Computed values

compound & case & functional & remark & result \\
\hline
the reaction MoHCp2* → MoCp2* + H* on Mo(110) & - & rev-vdW-DF2 & this method puts whole depositions too far uphill & energy change of the surface reaction, each species adsorbed on its own -0.12 eV \\
Si(111):H (1 H per top Si) & etch step (*Si)3Si• + XeF2(g) → (*Si)3SiF + XeF(g) (the dangling bond taking F from XeF2), simulation cell of 1.15 nm² & HSE06-D3(BJ)//r²SCAN+rVV10 & not checked against measurements; other bonds change too & ΔE (separated reactants → adsorbed products) -6.05 eV \\
reaction CH$_{2}$C(C)CC(CH)CH$_{2}$* + O* → CH$_{2}$C(C)CC(CH)CH* + OH* on the Ru(10$\bar{1}$5) surface & - & rev-vdW-DF2 & not checked against measurements & energy change of the surface reaction, each species adsorbed on its own 0.83 eV \\
amorphous SiO$_{2}$ surface bearing 4.1 OH groups per nm² & reaction O-H* + Ru(tmm)(CO)3 → O-Ru(CO)3(tmm·H)* (Ru(tmm)(CO)3 = tricarbonyl(trimethylenemethane)ruthenium) at a full inhibitor layer of tris(dimethylamino)(methyl)silane (bound by SiMe(NMe2)3 + H* → SiC5H15N2* + C2H7N; 1.4 per nm²), A = 1.45 nm² per cell & ωB97M-V//r²SCAN+rVV10 & not checked against measurements; one patch of a glass that a learned potential made; the slab has a lower form & energy of the adsorbed products relative to the separated reactants -0.43 eV \\
bare (111) face of copper & reaction Ru(dmbd)(CO)3 → Ru(CO)3* + dmbd* (Ru(dmbd)(CO)3 = tricarbonyl(2,3-dimethylbutadiene)ruthenium) at a full inhibitor layer of 3-hexyne (bound by hexyne → C6H9* + ½ H2; 2.7 per nm²), less one molecule per cell,, A = 1.48 nm² per cell & optB88-vdW//r²SCAN+rVV10 & not checked against measurements; the inhibitors move aside, over an unknown barrier & energy of the adsorbed products relative to the separated reactants -1.01 eV \\
amorphous Si$_{3}$N$_{4}$ surface with 4.3 NH$_{2}$ nm⁻² and 4.3 NH nm⁻² & reaction RuCpEt(CO)2 → Ru(C5H5)Et(CO)* + CO (RuCpEt(CO)2 = dicarbonyl(cyclopentadienyl)(ethyl)ruthenium) at a full inhibitor layer of acetic acid (bound by AcOH + NH2* → C2H3O2* + NH3; 4.3 per nm²), less one molecule per cell,, A = 1.16 nm² per cell & ωB97M-V//r²SCAN+rVV10 & not checked against measurements; its edge-sharing tetrahedra may be unusually reactive; one patch of a glass that a learned potential made; the slab has a lower form & energy of the adsorbed products relative to the separated reactants 0.42 eV \\
bare (110) face of tungsten & reaction SiH3(nBu) → C4H11Si* + H* (by C-H scission; SiH3(nBu) = butylsilane), A = 1.13 nm² per cell & RPBE//r²SCAN+rVV10 & not checked against measurements & energy of the adsorbed products relative to the separated reactants -1.31 eV \\
cyclo[C(CHCH$_{2}$)CHCHCHCH]_ads → cyclo[C(CHCH)CHCHCHCH]_ads + H_ads at the rhodium (111) surface & - & optB88-vdW//rev-vdW-DF2 & not checked against measurements & energy change of the surface reaction, each species adsorbed on its own 0.11 eV \\
the reaction Al(CH3CH(CH2)CH3)Cl2* → Al(CH3CH(CH2)CH3)Cl* + Cl* on Al/Sc-terminated Al3Sc(111) & - & RPBE//rev-vdW-DF2 & this method puts whole depositions too far uphill & energy change of the surface reaction, each species adsorbed on its own -0.26 eV \\
the reaction CHCHCHCCCHO* → CCHCHCCCHO* + H* on Ir(211) & - & RPBE//rev-vdW-DF2 & not checked against measurements & energy change of the surface reaction, each species adsorbed on its own 0.07 eV \\
H$_{2}$O(a) + I(a) → HI(a) + OH(a) on TaSi$_{2}$(10$\bar{1}$2) (Si-terminated) & - & rev-vdW-DF2 & not checked against measurements; the surface itself rearranges & energy change of the surface reaction, each species adsorbed on its own 0.64 eV \\
elementary step SiClN(CH$_{3}$)$_{2}$* + * → SiN(CH$_{3}$)$_{2}$* + Cl* on tetragonal MoSi$_{2}$(112) with Si termination & - & RPBE//rev-vdW-DF2 & not checked against measurements & energy change of the surface reaction, each species adsorbed on its own -0.19 eV \\